Q: What does r²SCAN give for a free-standing 1.24 nm thick (111) film of orthorhombic titanium disilicide [Fddd] (a < b < c setting, 20 atomic layers, Si-terminated on both faces with the cut 0.28 Å above the next Si layer, ordered H adlayer of 4.4 atoms/nm² on the top face, 300 K, current along [1-10]) (remark: not checked against measurements)?
A: The width-normalized ballistic conductance is 5.08 G₀/nm, the Sharvin conductance per unit area is 0.317 ×10¹⁵ S/m², the bulk-normalized ballistic conductance per area is 0.510 and the conductivity normalised by its bulk value at the same constant τ is 0.234.

Task: estimate the LAK with a full core hole on r2SCAN geometries result for an O atom (neighbours Ga at 1.88 Å (which has 4 O), Zn at 1.93 Å (4 O), Zn at 2.00 Å (4 O), In at 2.39 Å (6 O)) in amorphous 4:1:1 indium-gallium-zinc oxide (melt-quench model no. 7, without defects, 1 eV smearing, energy calibration from the experimental ZnO peak position) (remark: such values missed their lab check; a learned potential made the glass).
Answer: O K-edge onset energy (σ = 0.25 Mb) 532.37 eV, center of mass of the O K-edge XAS spectrum between 528 and 548 eV 538.51 eV, photon energy of the 1st of 4 absorption maxima at the oxygen K edge 534.5 eV, photon energy of O K-edge absorption peak 2 of 4 536.7 eV, oxygen K-edge NEXAFS peak position (3rd peak out of 4) 540.2 eV and energy position of peak 4 of 4 in the O K-edge X-ray absorption near-edge structure 544.9 eV

Q: What does optB88-vdW//rev-vdW-DF2 give for the reaction Si2Cl6* → SiCl2SiCl3* + Cl* on Si-terminated NbSi2(10-12) precovered with 3.3 N(CH3)2 per nm² (surface cell area 1.53 nm²) (remark: the same calculation in rev-vdW-DF2 missed its lab check on clean surfaces' barriers; an adsorbed state may be short-lived; the layer rearranges into a higher form than its reference, and a lower one may exist; the search may have missed a lower arrangement of the layer; getting through the layer probably has a higher barrier)?
A: The transition-state energy relative to the adsorbed reactant is 0.10 eV.

Task: estimate the ωB97M-V//ωB97X-D3(BJ) result for the gas-phase dissociation MnCp(CO)(OH2) → MnCp(OH2) + CO (remark: not checked against measurements; a ground state's spin is unsure).
Answer: ΔE_diss(0 K) 0.75 eV

Task: estimate the r²SCAN result for an O atom (bonded to 3 In and 1 Zn; to 2 In and 1 Zn without the defect; 2.72 Å from the defect) at an O vacancy holding two H (charge +2; as one H on metal and a hydroxyl; the missing O was bonded to 4 In; nearest metals In at 2.1 Å, In at 2.3 Å, In at 2.3 Å, In at 2.6 Å and Ga at 3.5 Å) in amorphous In-Ga-Zn oxide (In:Ga:Zn = 3:1:2) (remark: such values missed their lab check; a learned potential made the glass).
Answer: ¹⁷O quadrupolar coupling constant C_Q -2.19 MHz and quadrupolar asymmetry parameter ηQ 0.68

Task: estimate the r2SCAN+rVV10 result for the band of the symmetric Si-O stretch of OH bonded to Si (one mode per cell) at the reacting site before the step O-H* + (O)2Hf(C5H5)(NMe2)* → (O)3Hf(C5H5)* + HNMe2 (earlier: HfCp(NMe2)3 binds at O-H and loses NMe2 as HNMe2, then the grafted group loses NMe2 as HNMe2 to another O-H) on amorphous SiO2 with 4.1 OH per nm² (1.5 nm² cell) (remark: one small patch, and a learned potential made the glass).
Answer: mean length of the bonds involved in the stretch 1.628 angstrom, Cartesian spring constant between the bonded atoms along the internuclear axis 25.9 eV/Å² and participation of the named motion in the band 67 %

Q: What does r2SCAN ΔSCF on r2SCAN+rVV10 geometries give for a surface O atom (bonded to H and Ga, and to Zr of the adsorbate; donating an H bond to O; 1.4 Å below the adsorbate-free surface's top heavy atom) beside the adsorbed product of the step O-Zr(NMe2)3* + H2O → O-Zr(NMe2)2(OH)* + HNMe2 (earlier: Zr(NMe2)4 binds at O-H and loses NMe2 as HNMe2) on a-InGaZnO4 (6.9 OH/nm²) (surface concentration Γ = 0.86 nm⁻²) (remark: its lab check passed, but had no case like this; one small patch, and a learned potential made the glass; the surface is metastable, as it has a lower form; the product may have lower forms)?
A: The O 1s BE (vs. E_vac of the adsorbate-free surface, one-point calibration to experiment) is 535.94 eV, the binding energy offset of the oxygen 1s photoemission peak from the substrate's own peak is 1.39 eV, the O 1s initial-state shift vs. the substrate line is 0.37 eV and the ΔBE_final(O 1s) vs. substrate peak is 1.02 eV.

Task: estimate the TASK on r2SCAN geometries result for cubic SiC (3C, F-43m) doped with 7.6×10²⁰ cm⁻³ Zn (1.56% of the C sites) (periodic dopants in charge state q = 0, undoped lattice parameters from r2SCAN, w/o SOC) (remark: not checked against measurements; one dopant per cell can't show mixed charge states).
Answer: host-band free-carrier count per dopant 0.00

Task: estimate the binary-encounter-Bethe (BEB) theory on G0W0 levels//ωB97X-D3(BJ) result for gaseous MoO2H (name: hydridodioxomolybdenum) (remark: not checked against measurements).
Answer: electron collisional ionisation rate coefficient in a Maxwellian plasma with kT_e = 2 eV 1.7e-16 m³/s, electron collisional ionisation rate coefficient in a Maxwellian plasma with kT_e = 3 eV 1.5e-15 m³/s, electron collisional ionisation rate coefficient in a Maxwellian plasma with kT_e = 5 eV 1e-14 m³/s and electron collisional ionisation rate coefficient in a Maxwellian plasma with kT_e = 10 eV 5.5e-14 m³/s

Q: What does HSE give for copper substituting for zinc complexed with an oxygen-site vacancy (Cu(Zn)–V(O)) in wurtzite zinc(II) oxide [P63mc] (spin-polarized, total moment 0 μB at charge state +1 and 1 μB at charge state 0) (remark: a lower electronic state was found; one charge is never the lowest (negative U); such values missed their lab check)?
A: The energy released on relaxing charge state +1 from the equilibrium geometry of charge state 0 to its own is 2.26 eV.

Q: What does transition-state theory with Eckart tunneling on PW6B95-D3(BJ)//ωB97X-D3(BJ) give for SiF3CH3 + Al(CH3)3 → SiF2(CH3)2 + Al(CH3)2F (gas-phase ligand exchange) (remark: not checked against measurements)?
A: The log10 rate constant (cm3 molecule-1 s-1, 100 °C, high-P limit) is -22.0, the log10 rate constant (cm3 molecule-1 s-1, 200 °C, high-P limit) is -20.6, the log10 rate constant (cm3 molecule-1 s-1, 300 °C, high-P limit) is -19.6 and the log10 rate constant (cm3 molecule-1 s-1, 400 °C, high-P limit) is -18.9.

Task: estimate the HSE result for iridium substituting for antimony (Ir(Sb)) in orthorhombic antimony triselenide (4c Wyckoff site, 6 Se neighbors, mean distance 2.95 Å) (remark: this charge state isn't settled).
Answer: Ir–Se nearest-neighbour bond length for charge +4 2.42 angstrom, off-center distance of the Ir dopant, charge state +4 1.10 angstrom, Ir–Se nearest-neighbour bond length for charge +3 2.43 angstrom, off-center distance of the Ir dopant, charge state +3 1.08 angstrom, Ir–Se nearest-neighbour bond length for charge +2 2.44 angstrom and off-center distance of the Ir dopant, charge state +2 1.15 angstrom